Simulation summary

At the r²SCAN+rVV10 level, Y on In's site in In3AlAs4 (P-43m) (an ordered alloy) shows a shortest Y–As separation, defect charge 0 of 2.75 Å and a distance of the Y atom from the lattice site, charge 0 of 0.03 Å.